{"compound": "WPt14Pd", "space_group": "P4/mmm", "system": "Ir substituting for Pt (site 1 of 5), 1 in 28", "method": "r2SCAN-L", "density of states within about 0.4 eV of the Fermi energy [states/eV per atom]": 1.192}
{"compound": "Ca2NiCuSn4", "space_group": "Amm2", "system": "(010) surface, 8.7 Å film", "method": "r²SCAN", "surface energy [J/m^2]": 0.74}
{"compound": "Rb2O (11-20)", "space_group": "R-3m, no. 166", "system": "8.3 Å film", "method": "GGA-PBEsol", "EA [eV]": 1.51}
{"compound": "BaMgS2 (001)", "space_group": "Pnma, no. 62", "system": "13.8 Å film", "method": "HISS", "remark": "doubtful: the cell's symmetry or starting geometry may have kept it from a lower structure", "EA [eV]": 3.08}